{"formula": "the reaction HCOOH* → HCOO* + H* on Ru(10-15) precovered with 1.2 chd per nm²", "case": "1.69 nm² cell, chd: 1,3-cyclohexadiene", "xc": "r²SCAN+rVV10//rev-vdW-DF2", "remark": "the same calculation in rev-vdW-DF2 missed its lab check on clean surfaces' barriers; any barrier to entering the layer is left out", "TS energy vs. gas-phase reactant [eV]": -0.94}
{"formula": "(111)-oriented bixbyite Y₂O₃ with a hydroxylated surface (bridging OH: 3.1 nm⁻²)", "case": "band of the bend of OH bonded to three Y (the higher in wavenumber of 2 such; one mode per cell) at the reacting site before the step O-H* + SiMe3(NMe2) → O-SiMe3* + HNMe2, 1.9 nm² cell", "xc": "r²SCAN+rVV10", "remark": "not checked against measurements", "IR intensity per cell with the field normal to the surface [km/mol]": 0.5}
{"formula": "Ga atom occupying an Mo site in amorphous MoN", "case": "mean over sites", "xc": "r²SCAN", "remark": "not checked against measurements; a learned potential made the glass; other atoms move most in some hops; only 2 sites gave a value; sites were chosen for an easy hop of the host's atom", "migration barrier into a neighboring Mo vacancy [eV]": 0.66}
{"formula": "tetragonal (P42/nmc) HfO2 with Sr on 3.12% of the cation sites, compensating vacancies on 1.56% of the O sites and uncompensated vacancies on 3.12% of the O sites", "case": "stress-free, one quasi-random Hf31SrO61 cell", "xc": "GGA-PBEsol", "remark": "not checked against measurements; the tetragonal cell is distorted, and is tetragonal only on average", "min(apc, bpc, cpc) [Å]": 5.071, "length of the middle pseudocubic axis [Å]": 5.079, "length of the longest pseudocubic cell edge [Å]": 5.135}
{"formula": "In-Ga-Zn oxide (amorphous, 2:1:3 metal atomic ratio)", "case": "Ga atom (bonded to 4 O at 1.82 to 1.89 Å), defect-free, quenched sample 4", "xc": "r²SCAN with semicore states", "remark": "such values missed their lab check; a learned potential made the glass", "⁷¹Ga quadrupolar coupling constant C_Q [MHz]": 19.7}
{"formula": "amorphous Ga-Zn oxide (Ga:Zn = 2:1)", "case": "O atom (neighbours Ga at 1.81 Å (which has 4 O), Zn at 1.93 Å (4 O), Zn at 1.95 Å (4 O)), defect-free, quenched sample 7, 1 eV broadening, energy scale calibrated to ZnO's measured peak", "xc": "LAK with a full core hole on r²SCAN geometries", "remark": "not checked against measurements; a learned potential made the glass", "oxygen K-edge photoabsorption cross section at peak 1 of 2 [Mb]": 0.93, "maximum cross-section σ_max of O K-edge absorption peak 2 of 2 [Mb]": 0.39}
{"formula": "bare Al(111)", "case": "Cl atom (bonded to Mo, and to Al of the surface; one of 4 alike) of intact adsorbed MoCl5, coverage 0.91 per nm²", "xc": "r²SCAN ΔSCF on r²SCAN+rVV10 geometries", "remark": "its lab check passed, but had no case like this; may be in another magnetic state", "binding energy of the Cl 2p3/2 photoemission line (zero at the Fermi level, calibrated using one measured line) [eV]": 197.55}
{"formula": "one H2S molecule on free-standing monolayer h-BN with a ten-atom hole (two fused rings) whose 8 rim atoms each carry one H", "case": "the relaxed defect's two sides differ, and one is called the upper", "xc": "RPBE-D3(0) on r²SCAN+rVV10 geometries", "remark": "r2SCAN+rVV10 missed its lab check on the few such cases measured", "upper-side physisorption binding energy, negative if binding is favourable [eV]": -0.300}